{"compound": "Fe4Co2SiGe", "space_group": "No. 115", "method": "HSE06", "remark": "doubtful: it includes the strain energy of another functional's geometry", "mixing energy relative to Fe2CoGe and Fe2CoSi in the F-43m structure [meV per atom]": -17.79}
{"compound": "Fe8Co4Si3Ge", "space_group": "No. 215", "method": "HSE06", "remark": "doubtful: it includes the strain energy of another functional's geometry", "mixing energy relative to Fe2CoGe and Fe2CoSi in the F-43m structure [meV per atom]": -10.53}